According to r²SCAN, the (131) surface of RbCuAu4 (Cmmm) has a surface energy of 0.68 J/m².

According to r²SCAN+U, the (100) surface plane of Ba<sub>2</sub>MnO<sub>3</sub> (C2/c) has a surface energy of 0.74 J/m².

At the r²SCAN level, the (100) surface plane of Mn<sub>7</sub>Fe<sub>5</sub>Ge<sub>6</sub> (Amm2) shows a surface energy of 1.46 J/m².

At the r²SCAN level, the (01-15) surface plane of Ti<sub>2</sub>BN (R-3m) shows a surface energy of 2.62 J/m².

According to r²SCAN, the (001) surface plane of K<sub>2</sub>TiO<sub>3</sub> (Cmce) has a surface energy of 0.39 J/m².

At the r²SCAN+rVV10 level, the (112) surface of Li3NbS4 (I-42m) shows a surface energy of 0.45 J/m².

According to r²SCAN, the (11-20) surface plane of Cu<sub>4</sub>Hf<sub>3</sub>O<sub>8</sub> (R-3m) has a surface energy of 1.21 J/m².

At the r²SCAN+rVV10 level, the (100) surface plane of Na<sub>2</sub>TeO<sub>3</sub> (P2<sub>1</sub>/c) shows a surface energy of 0.35 J/m².

According to r²SCAN, the (010) surface plane of CoSbS (Pbca) (nonmagnetic calculation) has a surface energy of 0.89 J/m².

According to r²SCAN, the (121) surface plane of SrTi<sub>2</sub>O<sub>5</sub> (Pbam) has a surface energy of 1.06 J/m².

At the r²SCAN level, the (10-2) surface plane of β-SO<sub>3</sub> shows a surface energy of 0.03 J/m².

According to r²SCAN, the (13-3) surface of Sc3Ti3N5 (C2/m) has a surface energy of 1.50 J/m².

According to GGA-PBEsol, the (110) surface plane of Sc<sub>4</sub>Ti<sub>4</sub>WRu<sub>6</sub>Ir (Fm-3m) has a surface energy of 2.38 J/m².

According to r²SCAN, the (112) surface plane of powellite (CaMoO<sub>4</sub>) has a surface energy of 0.63 J/m².

At the r²SCAN level, the (10-10) surface plane of BeAl<sub>2</sub>O<sub>4</sub> (R-3) shows a surface energy of 1.50 J/m².

At the r²SCAN+rVV10 level, the (11-20) surface of GaAlGe2Se2 (R3m) shows a surface energy of 0.92 J/m².

At the r²SCAN level, the (130) surface of HfZr4N6 (Cmcm) shows a surface energy of 1.65 J/m².

At the r²SCAN level, the (311) surface plane of spinel LiRh<sub>2</sub>O<sub>4</sub> shows a surface energy of 1.53 J/m².

At the r²SCAN+rVV10 level, the (31-1) surface plane of GdCuHg<sub>6</sub>Zn<sub>8</sub>Se<sub>8</sub>S<sub>8</sub> (Cm) shows a surface energy of 0.49 J/m².

According to r²SCAN, the (10-10) surface plane of Pr<sub>5</sub>Si<sub>4</sub> (P6/mmm) has a surface energy of 1.04 J/m².

According to r²SCAN, the (210) surface plane of HgGa<sub>2</sub>O<sub>4</sub> (Fd-3m) (remark: may be polar) has a surface energy of 1.10 J/m².

At the r²SCAN+U level, the (112) surface plane of RhVO<sub>4</sub> (Cmcm) shows a surface energy of 1.27 J/m².

According to r²SCAN, the (111) surface plane of Ag<sub>2</sub>SeO<sub>4</sub> (Fddd) has a surface energy of 0.30 J/m².

According to r²SCAN, the (010) surface plane of ZnSiP<sub>2</sub> (Pca2<sub>1</sub>) has a surface energy of 0.92 J/m².